First-principles data

r²SCAN predicts that MoRh5Pt6 (Immm) has a reflectance (450 nm) of 73 %, a reflectance (550 nm) of 75 %, a reflectance (633 nm) of 77 % and a reflectance (650 nm) of 77 %.
r²SCAN gives Hf5PdSn3 (P63/mcm) an absorption of a small sphere in water (400 to 700 nm) of 15 μm²/μm³ and an absorption of a small sphere in water (700 to 1350 nm) of 5.8 μm²/μm³.
r²SCAN gives Hf4C3 (R-3m) a mean Bader charge (Hf) of 1.61 e and a mean Bader charge (C) of -2.15 e.
r²SCAN gives KPu(SO4)2 (P-1) a site moments (Pu) of 4.52 μB.
r2SCAN+rVV10 predicts that W2MoSe2S4 (P3m1) has a mean electron mass of 0.66 m_e.
r²SCAN gives Sc2FeCo2 (Immm) an elastic constant (C44) of 18.2 GPa, an elastic constant (C55) of 37.7 GPa and an elastic constant (C66) of 60.0 GPa.
r²SCAN predicts that La2FeCuC (P4/mmm) has a volume of 21.1 Å³/atom.
r2SCAN+rVV10 shifted to the HSE06 gap gives MgCd4S5 (R3m) a calculated onset above band gap of 0.03 eV, an onset of direct absorption at 10 per μm of 3.64 eV, a direct absorption at 589 nm of 0.00 per μm and an efficiency of an ideal solar cell 0.5 μm thick by direct absorption of 13.7 %.